Computed values

Crystal	Space group	System	Theory	Remark	Result
InGaO₃	Cmc2₁, orthorhombic	+0.75% uniaxial strain along [100]	r2SCAN+D3(BJ)	-	distance from gallium to the furthest atom in its first coordination sphere 1.965 Å; mean transverse normal strain -0.393 %
InAl₃Ga₃P₄Sb₃	Cm, monoclinic	+1.5% biaxial strain in the (001) plane	HSE06	-	distance from gallium to the furthest atom in its first coordination sphere 2.683 Å; strain along the (001) plane normal -1.109 %
GaAl₂N₃	Imm2, orthorhombic	+1.5% uniaxial strain along [001]	r²SCAN	-	distance from gallium to the furthest atom in its first coordination sphere 1.964 Å; mean transverse normal strain -0.511 %
GaCl₂I	P1̄, triclinic	at 2 GPa	HSE06+D3	-	distance from gallium to the furthest atom in its first coordination sphere 2.135 Å; relative change in volume ΔV/V_0 -16.82 %
Zr₄Mo₄Al₃Ga	Amm2, orthorhombic	+1.2% biaxial strain in the (001) plane	r²SCAN	-	distance from gallium to the furthest atom in its first coordination sphere 2.865 Å; strain along the (001) plane normal -0.666 %
ordered Mn₂Ga₀.₅Al₀.₅	Cmmm, orthorhombic	-	r²SCAN	-	distance from gallium to the furthest atom in its first coordination sphere 2.843 Å
RuGa2	Fddd	+1.5% biaxial strain in the (001) plane	r²SCAN	-	distance from gallium to the furthest atom in its first coordination sphere 2.833 Å; strain along the (001) plane normal -0.926 %
ordered Ga₀.₂Al₀.₈N	Immm, orthorhombic	-3% uniaxial strain along [010]	r²SCAN	-	distance from gallium to the furthest atom in its first coordination sphere 2.104 Å; mean transverse normal strain 0.953 %
InGa₃As₂Sb₂	Amm2, orthorhombic	-	r²SCAN	-	distance from gallium to the furthest atom in its first coordination sphere 2.643 Å
Ca₂AuGa₃	Cm, monoclinic	-	r²SCAN	doubtful: two programs disagree under PBEsol	distance from gallium to the furthest atom in its first coordination sphere 3.323 Å
ZrCu₂Ni₂Ga	Imm2, orthorhombic	-1% biaxial strain in the (001) plane	r²SCAN	-	distance from gallium to the furthest atom in its first coordination sphere 2.979 Å; strain along the (001) plane normal 1.261 %
GaAl3N4	Amm2	-	r²SCAN	-	distance from gallium to the furthest atom in its first coordination sphere 1.949 Å
In₃GaSe₃S	Cm, monoclinic	at 4 GPa	r2SCAN+D3(BJ)	-	distance from gallium to the furthest atom in its first coordination sphere 2.588 Å; relative change in volume ΔV/V_0 -9.648 %
GaAlN2	Pmn21	-1.5% biaxial strain in the (001) plane	r²SCAN	-	distance from gallium to the furthest atom in its first coordination sphere 1.945 Å; strain along the (001) plane normal 0.753 %
In2Ga3P2As3	Imm2	-2% biaxial strain in the (001) plane	HSE06	-	distance from gallium to the furthest atom in its first coordination sphere 2.455 Å; strain along the (001) plane normal 1.821 %
Ga₂AlBP₄	Amm2, orthorhombic	-	r²SCAN	-	distance from gallium to the furthest atom in its first coordination sphere 2.397 Å